{"formula": "In2GaAlN4", "sg": "Pm", "case": "neutral In-on-Ga antisite, 32-atom cell, from the pure elements", "xc": "GGA-PBE", "remark": "doubtful: it includes the strain energy of another functional's geometry", "ΔE_f [eV]": 1.71}
{"formula": "HfZrNbN3", "sg": "I4mm", "case": "neutral Nb vacancy, 30-atom cell, from the pure elements", "xc": "GGA-PBE", "remark": "doubtful: it includes the strain energy of another functional's geometry", "ΔE_f [eV]": 0.15}
{"formula": "W3MoS2Se6", "sg": "Cm", "case": "neutral Se-on-S antisite (site 2 of 2), 24-atom cell, from the pure elements", "xc": "rev-vdW-DF2", "ΔE_f [eV]": 0.57}
{"formula": "trigonal ZrSnS₃Se", "sg": "P3m1", "case": "neutral antisite S on the Sn sublattice (S_Sn), 24-atom supercell, referenced to the pure elements", "xc": "rev-vdW-DF2", "ΔE_f [eV]": 2.71}
{"formula": "HfSTe", "case": "neutral missing S atom (v_S) in a sheet, 36-atom supercell, referenced to the pure elements", "xc": "GGA-PBE", "ΔE_f [eV]": 3.90}
{"formula": "monoclinic Ga₅AlN₆", "sg": "Cm", "case": "neutral Cu at an interstitial site (Cuᵢ), 36-atom supercell, referenced to the pure elements", "xc": "GGA-PBE", "ΔE_f [eV]": 5.69}
{"formula": "Sn2PtS6", "sg": "P-3m1", "case": "neutral Pt vacancy, 36-atom cell, from the pure elements", "xc": "PET-OMat-S+D3(BJ) (machine-learned potential)", "ΔE_f [eV]": 3.79}
{"formula": "orthorhombic Ga₃Al₂P₄As", "sg": "Imm2", "case": "neutral missing Ga atom (v_Ga) (next to 1 As and 3 P), 30-atom supercell, referenced to the pure elements", "xc": "optB88-vdW", "remark": "doubtful: it includes the strain energy of another functional's geometry", "ΔE_f [eV]": 3.84}
{"formula": "trigonal ordered NiP₀.₅As₀.₅", "sg": "P3m1", "case": "neutral missing P atom (v_P), 36-atom supercell, referenced to the pure elements", "xc": "GGA-PBEsol", "ΔE_f [eV]": 0.80}
{"formula": "monoclinic GaB₆As", "sg": "C2", "case": "neutral missing B atom (v_B) (site 3 of 12), 32-atom supercell, referenced to the pure elements", "xc": "PBE+D3(BJ)", "remark": "doubtful: it includes the strain energy of another functional's geometry", "ΔE_f [eV]": 2.15}
{"formula": "monoclinic ordered Si₀.₇₅Ge₀.₂₅O₂", "sg": "C2", "case": "neutral missing Si atom (v_Si) (site 2 of 2), 48-atom supercell, referenced to the pure elements", "xc": "r²SCAN", "remark": "doubtful: it includes the strain energy of another functional's geometry", "ΔE_f [eV]": 17.16}
{"formula": "monoclinic Hf₂ZrTiO₈", "sg": "Pm", "case": "neutral Zr self-interstitial (Zrᵢ), 24-atom supercell, referenced to the pure elements", "xc": "SCAN", "remark": "doubtful: it includes the strain energy of another functional's geometry", "ΔE_f [eV]": 3.31}
{"formula": "fluorite-type AuGa₂", "case": "neutral H at an interstitial site (Hᵢ), 24-atom supercell, Ga-rich conditions", "xc": "PET-MAD-S 1.6 (machine-learned potential)", "ΔE_f [eV]": 1.00}
{"formula": "hexagonal CaLaSn", "sg": "P6₃/mmc", "case": "neutral antisite Sn on the Ca sublattice (Sn_Ca), 36-atom supercell, referenced to the pure elements", "xc": "PET-OMat-S (machine-learned potential)", "ΔE_f [eV]": 0.11}
{"formula": "monoclinic Ba₂ZnO₃", "sg": "C2/c", "case": "neutral Zn self-interstitial (Znᵢ), 24-atom supercell, referenced to the pure elements", "xc": "MACE-MPA-0 (machine-learned potential)", "ΔE_f [eV]": 3.29}
{"formula": "triclinic ordered Sn₀.₀₆₂₅Si₀.₄₃₇₅Ge₀.₅", "sg": "P1", "case": "neutral missing Si atom (v_Si) (site 1 of 7), 32-atom supercell, referenced to the pure elements", "xc": "r²SCAN", "remark": "doubtful: it includes the strain energy of another functional's geometry", "ΔE_f [eV]": 3.01}
{"formula": "α-KHF2", "sg": "I4/mcm", "case": "neutral H interstitial, 32-atom cell, from the pure elements", "xc": "MS2", "remark": "doubtful: it includes the strain energy of another functional's geometry", "ΔE_f [eV]": 4.74}
{"formula": "t-Te", "case": "neutral O at an interstitial site (Oᵢ), 27-atom supercell, referenced to the pure elements", "xc": "LDA", "remark": "doubtful: it includes the strain energy of another functional's geometry", "ΔE_f [eV]": -1.10}
{"formula": "W3MoSe8", "sg": "Pmm2", "case": "neutral Se vacancy (site 4 of 4), 24-atom cell, from the pure elements", "xc": "SevenNet-0 (machine-learned potential)", "remark": "doubtful: it includes the strain energy of another functional's geometry", "ΔE_f [eV]": 2.61}
{"formula": "kappa-phase Hf₉W₄S", "case": "neutral antisite Hf on the W sublattice (Hf_W) (next to 6 Hf and 6 W), 28-atom supercell, referenced to the pure elements", "xc": "GGA-PBEsol", "ΔE_f [eV]": 0.93}
{"formula": "tetragonal K₂PdCl₄", "sg": "P4/mmm", "case": "neutral missing Pd atom (v_Pd), in-plane strain: +0.75% biaxial, plane: (001), cell size: 28 atoms, μ_i = μ_i(pure element)", "xc": "vdW-DF-cx", "ΔE_f [eV]": 3.39}
{"formula": "rutile-type SiO₂", "case": "neutral Li at an interstitial site (Liᵢ), 24-atom supercell, Si-rich conditions", "xc": "PET-OMat-S (machine-learned potential)", "ΔE_f [eV]": 1.93}
{"formula": "rhombohedral Ba₂LaTaO₆", "sg": "R-3", "case": "neutral missing Ba atom (v_Ba), 40-atom supercell, referenced to the pure elements", "xc": "r²SCAN", "ΔE_f [eV]": 8.88}
{"formula": "rhombohedral ordered Mg₀.₈Zn₀.₂O", "sg": "R-3m", "case": "neutral antisite Zn on the Mg sublattice (Zn_Mg) (site 2 of 2), 40-atom supercell, referenced to the pure elements", "xc": "GGA-PBEsol", "ΔE_f [eV]": 2.84}